Simulation summary

At the r2SCAN on r2SCAN+rVV10 geometries level, a freestanding (010)-oriented monoclinic Hf0.5Zr0.5O2 (P21/c) thin film with a thickness of 6 cation layers (ordering: alternating Hf/Zr planes, biaxial strain: +3%, adsorbates: none) (remark: not checked against measurements) shows a magnitude of the difference between its faces' vacuum levels of 0.01 eV.